Computed values

Nb$_5$Zn in P4/mmm / DFT-r2SCAN / mean Bader basin volume (Nb) 17.6 Å³ / mean Bader basin volume (Zn) 15.8 Å³